Simulation summary

ScAl3 (100)/rhombohedral InSe (0001) | r2SCAN+rVV10 (remark: this method failed a lab check: work of separation) | work of separation W_sep: 0.69 J/m2
Cd(0001) on B-ended HfB2(0001) (aluminium diboride structure) | r2SCAN+rVV10 | work of separation W_sep: 2.20 J/m2 | adhesion energy W_ad (capped at twice the metal's surface energy): 0.92 J/m2 | contact angle (CA): 0 ° | film–substrate separation: 2.32 Å
ZrTe5 (010)/LaZn5 (10-10) | r2SCAN+rVV10 | work of separation W_sep: 1.28 J/m2 | minimum interfacial distance: 2.48 Å | work function difference (ZrTe5 minus LaZn5): 1.36 eV
I4/mcm Hf2Ge(101) on P-3m1 BaMg2Bi2(0001) | r2SCAN+rVV10 (remark: this method failed a lab check: work of separation) | work of separation W_sep: 1.72 J/m2
La3TaO7 (001)/MgSe2 (100) | r2SCAN+rVV10 | work of separation W_sep: 0.67 J/m2 | minimum interfacial distance: 1.93 Å | interface dipole Δ: -0.38 eV
MoP (10-11)/Ti3AlC (100) | r2SCAN+rVV10 | work of separation W_sep: 4.14 J/m2 | minimum interfacial distance: 2.12 Å | work function difference (MoP minus Ti3AlC): -0.18 eV
SrAg5 (0001)/Ti3Al (0001) | r2SCAN+rVV10 | work of separation W_sep: 2.80 J/m2 | minimum interfacial distance: 2.76 Å | work function difference (SrAg5 minus Ti3Al): -0.20 eV
CrBr3 (0001)/MgSb2O6 (001) | r2SCAN+rVV10 | work of separation W_sep: 0.31 J/m2 | minimum interfacial distance: 3.23 Å | interface dipole Δ: -0.48 eV
Zn(0001) on PbF2(111) (fluorite structure) | r2SCAN+rVV10 (remark: this method failed a lab check: a work of adhesion's change between two substrates) | work of separation W_sep: 0.43 J/m2 | adhesion energy W_ad (capped at twice the metal's surface energy): 0.43 J/m2 | contact angle (CA): 104 °
CuPd(110) on TiN(001) (rock salt structure) | r2SCAN+rVV10 | work of separation W_sep: 2.46 J/m2 | adhesion energy W_ad (capped at twice the metal's surface energy): 2.46 J/m2 | contact angle (CA): 75 ° | film–substrate separation: 2.23 Å
YCu5 (10-10)/RuAl (100) | r2SCAN+rVV10 | work of separation W_sep: 3.98 J/m2 | minimum interfacial distance: 2.46 Å | work function difference (YCu5 minus RuAl): -1.10 eV
cubic La2O3 (110)/RuGa2 (111) | r2SCAN+rVV10 | work of separation W_sep: 1.33 J/m2 | minimum interfacial distance: 1.92 Å | interface dipole Δ: -3.12 eV